Computed values

r2SCAN+rVV10 run on Im-3m Fe(100) on Ibam SiS2(010) finished: shortest distance across the interface = 2.27 Å, interfacial dipole = -1.39 eV
r2SCAN+rVV10 with HSE06 band edges run on GaP (110)/SiGe (110) heterointerface (remark: not checked against measurements) finished: valence band lineup (GaP measured from SiGe) = -0.82 eV, conduction band lineup (GaP measured from SiGe) = 0.38 eV
r2SCAN with hybrid band edges run on a-SnO₂/GaN interface (remark: a learned potential made the glass; this method failed a lab check: barrier for electrons) finished: conduction-band offset ΔEc (SnO₂ relative to GaN) = -1.19 eV
r²SCAN run on crystalline Cr₃Ir in contact with a-Al₂O₃ (remark: a learned potential made the glass; this method failed its lab check) finished: metal gate effective work function = 4.574 eV
r²SCAN run on N in place of As at the interface of Al0.25Ga0.75As on GaAs(001), 0.78×10¹⁴ per cm² finished: interface segregation energy with respect to a bulk-like site in GaAs = -0.35 eV, interface segregation energy with respect to a bulk-like site in Al₀.₂₅Ga₀.₇₅As = 0.00 eV, band offset shift (Al₀.₂₅Ga₀.₇₅As − GaAs) = 0.02 eV
r2SCAN+rVV10 run on SmRh (111)/Li₂Se (111) (remark: this method failed a lab check: work of separation) finished: ideal work of separation (W_sep) = 0.96 J/m2
r2SCAN+rVV10 run on Sn (110)/SeO₂ (100) (remark: this method failed a lab check: work of separation) finished: ideal work of separation (W_sep) = 0.73 J/m2
r2SCAN+rVV10 run on rhombohedral GeTe (112̄0)/BaMg₂P₂ (101̄1) finished: ideal work of separation (W_sep) = 0.63 J/m2, shortest distance across the interface = 2.42 Å, interfacial dipole = 1.28 eV